Simulation summary

Q: What does DFT (r2SCAN) give for a neutral O vacancy in Al5O6(BO3) (space group Cmc21) (site 8b at 0.24 0.19 0.48, O-rich)?
A: The defect formation energy is 6.70 eV.

Task: estimate the hybrid DFT (HSE06) result for In<sub>i</sub> in CrVO4-type InO<sub>4</sub>P (space group Cmcm).
Answer: transition level above valence band (+3/+1) 3.09 eV and transition level below conduction band (+3/+1) 1.37 eV

Task: estimate the hybrid DFT (HSE06) result for the triclinic Nb<sub>3</sub>O<sub>24</sub>Y<sub>11</sub>(-112) surface (space group P1) (O termination above 5 O, from the bulk band edges).
Answer: ionization potential 7.23 eV

Task: estimate the DFT (r2SCAN) result for Va<sub>Pd</sub>[0] in L12 FePd<sub>3</sub> (at the Pd-rich extreme).
Answer: unrelaxed formation energy 1.68 eV and change of net moment -0.6 μB

Task: estimate the DFT (r2SCAN) result for the hexagonal BaGaO<sub>7</sub>ScZn<sub>3</sub>(11-20) surface (space group P6<sub>3</sub>mc) (half a layer of Zn<sub>2</sub>O<sub>4</sub> termination above BaZnScGaO<sub>3</sub>, from the bulk band edges).
Answer: electron affinity 3.18 eV

Q: What does hybrid DFT (HSE06) give for a nearest-neighbor Ge<sub>Si</sub>–Al<sub>Si</sub> pair in β-N<sub>4</sub>Si<sub>3</sub> (remark: shallow levels aren't counted)?
A: The highest stable charge is 0 e.

Task: estimate the DFT (r2SCAN) result for a dilute Pt solute in V2AlC MAX phase (space group P63/mmc) (remark: it replaces Al).
Answer: heat of solution at saturation 0.69 eV and change of volume 1.1 Å³ per solute atom

Q: What does hybrid DFT (HSE06) give for the (101) surface of Ca4BiSbO (space group I4mm) (ending in CaO over Ca, from the bulk band edges)?
A: The ionization potential is 2.52 eV.

Task: estimate the r2SCAN+rVV10 result for trigonal AgP<sub>2</sub>ScSe<sub>6</sub> (space group P-31c).
Answer: layer thickness between outermost nuclei 3.51 Å, layer strain when freed 0.0 %, layer spacing in the crystal 6.71 Å and shortest contact between layers 3.82 Å

Task: estimate the DFT (r2SCAN) result for a pair of Al_Lu and Lu_Al antisite defects in L12 Al<sub>3</sub>Lu (charge: 0).
Answer: energy to exchange two nearby atoms 3.40 eV

Q: What does r2SCAN+rVV10 give for the monoclinic ordered SnSe<sub>0.75</sub>S<sub>0.25</sub>(100) surface (space group Pm) (Sn termination above Se)?
A: The mean surface energy is 0.36 J/m² and the mean tensile surface stress averaged over directions is 0.8 N/m.

Q: What does DFT (r2SCAN) give for a self-trapped hole polaron in orthorhombic GaLa<sub>3</sub>O<sub>6</sub> (space group Cmc2<sub>1</sub>)?
A: The trapping energy is 0.64 eV, the level above valence band is 1.92 eV and the distortion energy is 1.28 eV.